Y2AgAuO4 [P-6m2], at 600 K; r2SCAN; lattice contribution to the thermal conductivity along a within one grain of size 100 nm: 3.8 W/mK; lattice thermal conductivity along the b axis within a single 100 nm grain: 3.8 W/mK; single-grain lattice thermal conductivity κl (c axis, 100 nm grain): 4.6 W/mK